CoMoNbRu (space group Pmmm), +1% biaxial strain in the (100) plane by PBEsol → longest Co bond length in the first coordination shell 2.776 Å, ε_⊥ (normal to the (100) plane) -1.201 %